Calculations on TaNbCu3Al3 [P4mm, No. 99] (under biaxial strain of +1.5% in the (001) plane) with HSE06 (remark: without LO-TO splitting) yield a highest phonon wavenumber at q = 0 (without LO–TO splitting) of 325 cm^-1. Calculations on MgLaCu2 [P63/mmc, No. 194] with PBEsol (remark: without LO-TO splitting) yield a highest phonon wavenumber at q = 0 (without LO–TO splitting) of 250 cm^-1. With PBEsol, we obtain for NbMoPd [P4/nmm] (remark: without LO-TO splitting) a highest phonon wavenumber at q = 0 (without LO–TO splitting) of 264 cm^-1. Calculations on CuPSe [Pnma, No. 62] with PET-MAD-S 1.6 (machine-learned potential) (remark: without LO-TO splitting) yield a highest phonon wavenumber at q = 0 (without LO–TO splitting) of 415 cm^-1.